Formula & System & Method & Remark & Quadrupole coupling C_Q of ¹¹⁵In [MHz] \\
\hline
low-density a-InGaZnO4 (ρ = 5.24 g/cm³) & In atom (bonded to 5 O; 3.89 Å from the defect) at interstitial H (charge +1; as a hydroxyl; nearest metals Zn at 2.7 Å, Zn at 2.7 Å, Zn at 2.7 Å, Zn at 3.5 Å and In at 3.8 Å) & HSE06 on r2SCAN geometries & such values missed their lab check, which had only other elements; a learned potential made the glass & 247 \\